DFT results

Q: What does r²SCAN give for GaInS3 [R3c]?
A: The hole mass (harmonic mean over directions) is 0.655 m_e, the shear modulus (Hill average) is 22.26 GPa, the Young's modulus (Hill average) is 61.16 GPa, the highest zone-centre vibration of the computed cell is 355.3 cm⁻¹, the energy of mixing from In2S3 and Ga2S3 in the R-3c structure is 18.38 meV/atom and the Poisson's ratio (Hill average) is 0.374.

Q: What does HSE give for the ordered GeS0.2Te0.8(010) surface [Cm] (film 4.1 angstroms in thickness)?
A: The electron affinity is 3.9 eV.

Q: What does revPBE give for the body-centered cubic Nb(110) surface (film 11.7 angstroms in thickness) (remark: doubtful: it includes the strain energy of another functional's geometry)?
A: The surface energy is 2.0 J/m2.
Experiment gives Nb (Im-3m) a mean surface energy of 2.1 J/m² (high temperature, printed temperature unit doubtful).

Task: estimate the MACE-MPA-0 (machine-learned potential) result for CCaMgO6Si [R3].
Answer: shear modulus (Hill average) 31.28 GPa, Young's modulus (Hill average) 82.69 GPa, highest zone-centre vibration of the computed cell 1316 cm⁻¹, Poisson's ratio (Hill average) 0.322, longitudinal speed of sound in a polycrystal 6.556 km/s and transverse speed of sound in a polycrystal 3.359 km/s

Q: What does HSE give for a 2D form of PtS4Sn [P2/m] (2 layers thick)?
A: The electron affinity is 4.6 eV.

Q: What does GGA-PBEsol give for ordered Na0.5Li0.5Si2N3 [Cm]?
A: The volume is 10 Å³/atom.

Task: estimate the PBE0@PBE result for a film, in (100) orientation, of GeN2OSi (around 10 Å in thickness, indices relative to the ordered structure's axes, outermost N exchanged for P).
Answer: electron affinity 3.0 eV

Task: estimate the GGA-PBEsol result for the (110) surface of B2 IrAl [Pm-3m] (16.9 Å film).
Answer: mean distance to the nearest neighbour 2.542 Å, distance between the film's outermost nuclei 15.07 Å and shortest distance between two atoms 2.479 Å

Q: What does HSE give for Br substituting for Se (next to 1 Mg and 3 Zn) in MgZnSe2 [P3m1] (under -0.8% of biaxial strain in the (0001) plane, 1 in 18) (remark: doubtful)?
A: The net spin moment of the cell is 1 μB.

Task: estimate the GGA-PBEsol result for O4ScTa [I-4m2].
Answer: electron effective mass 0.48 m_e

Q: What does GGA-PBEsol give for the rock salt CaO(001) surface (film 11.9 angstroms in thickness)?
A: The surface energy is 0.7 J/m2.
Experiment gives CaO (Fm-3m) a mean surface energy of 1.31 J/m² (296 K, total surface energy, heat of solution).

Q: What does GGA-PBEsol give for the (11-20) surface of rhombohedral Bi [R-3m] (6.8 Å film)?
A: The surface energy is 0.5 J/m2.
In the lab, Bi (phase not stated) shows a mean surface energy of 0.5 J/m² (513 K).

Q: What does mBJ give for antimony-site germanium (Ge_Sb) in AlBiGaSb [R3m] (substituted fraction x = 1/7)?
A: The theoretical gap between filled and empty levels is 0.000 eV.

Task: estimate the r²SCAN+SOC result for hafnium-site bismuth (Bi_Hf) in CHfN3Ti3 [R3m] (substituted fraction x = 1/4) (remark: doubtful: it includes the strain energy of another functional's geometry).
Answer: substitution energy 8.9 eV

Task: estimate the r²SCAN+rVV10 result for tellurium-site arsenic (As_Te) (site 5 of 7) in ordered W0.25Mo0.75Se0.25Te1.75 [P3m1] (substituted fraction x = 1/28).
Answer: lattice constant a 3.505 Å, lattice constant c 27.99 Å, mean distance from the doped site to its 3 nearest neighbours 2.528 Å and change in volume per atom -0.717 %

Task: estimate the LAK result for SbScSeTe2 [R3m].
Answer: electron effective mass 0.36 m_e

Task: estimate the GGA-PBE result for the (100) surface of Sr2CoReO6 [I4/m] (8.4 Å film) (remark: not the ground state).
Answer: surface energy 0.9 J/m2

Task: estimate the GGA-PBEsol result for the N2SiZn(11-20) surface [P3m1] (film 13.8 angstroms in thickness).
Answer: ionization potential 5.0 eV

Task: estimate the rSCAN result for a 2D form of 2H-Te2W (1L) (remark: doubtful: it includes the strain energy of another functional's geometry).
Answer: formation energy -0.1 eV/atom

Q: What does rVV10 give for a sheet of PbSeO3 [P21/m] (2 layers)?
A: The electron affinity is 3.0 eV.

Task: estimate the TPSS result for ordered W1.5Mo0.5TaBP [Pm] (remark: doubtful: it includes the strain energy of another functional's geometry).
Answer: energy of mixing from W3Mo3B2P2 and W3Ta3B2P2 in the Amm2 structure -6.759 meV/atom

Q: What does LDA give for the Fe(111) surface [Fm-3m] (film 5.9 angstroms in thickness) (remark: doubtful)?
A: The surface energy is 3.5 J/m2.
Experiment gives Fe (phase not stated) a mean surface energy of 2 J/m² (solid, at elevated temperature).

Q: What does GGA-PBEsol give for the ordered WGe0.5Si1.5(010) surface [Cmmm] (film 4.0 angstroms in thickness)?
A: The work function is 4.5 eV.

Task: estimate the HSE06+D3(BJ) result for BiSSbTe2 [Cm].
Answer: theoretical band gap 0.5 eV

Q: What does LDA give for the (001) surface of Mo4GaS8 [F-43m] (14.5 Å film)?
A: The magnetic moment is 0.0 μB/atom.

Task: estimate the GGA-PBEsol result for FePd [P63/mmc].
Answer: lattice constant a 2.675 Å, lattice constant c 8.597 Å, density 10.11 g/cm³, mean distance to the nearest neighbour 2.647 Å and shortest distance between two atoms 2.647 Å

Task: estimate the RPBE result for a 2D form of 3R-MoS2 [R3m] (1L).
Answer: theoretical smallest direct gap 1.780 eV

Q: What does GGA-PBE give for the ordered ZnS0.4Se0.4Te0.2(11-20) surface [R3m] (film 4.0 angstroms in thickness)?
A: The mean distance to the nearest neighbour is 2.342 Å, the distance between the film's outermost nuclei is 2.941 Å and the shortest distance between two atoms is 2.267 Å.

Q: What does PET-OMat-S (machine-learned potential) give for Ge substituting for As (site 3 of 7) in In3GaAl3As7 [Cm] (1 in 21)?
A: The substitution energy is 1.1 eV.

Task: estimate the PET-OMat-S (machine-learned potential) result for the Ge-I(111) surface (H-capped slab of thickness 6.6 Å).
Answer: surface energy relative to the bulk and H2 molecules 0.209 J/m²

Q: What does MS2 give for the H3Li2Na(10-10) surface [P-3m1] (film 13.1 angstroms in thickness)?
A: The ionization potential is 4.4 eV.

Task: estimate the GGA-PBEsol result for ordered CaBr1.5Cl0.5 [Pm].
Answer: volume 31 Å³/atom